Computed values

Within DFT (r2SCAN), LiRa2AtO6 (Fm-3m) is found to have an energy separation between the two highest valence bands of 0.00 eV.
Within DFT (r2SCAN), InNiCa (C2/m, #12) is found to have a closest Ni–Ni contact distance of 2.44 Å, a shortest Ni–In distance of 2.60 Å and a shortest Ca–Ni distance of 2.71 Å.
AlZn₁₁Ca (C2/m, #12) was studied in DFT (r2SCAN), where its formation energy from the elements equals -0.15 eV atom⁻¹.
HfSc₂MgN₄ (P2/m, #10) was studied in DFT (r2SCAN), where its electron effective mass along b equals 0.17 m₀, its [101]-direction electron mass equals 0.18 m₀ and its [101̄]-direction electron mass equals 2.8 m₀.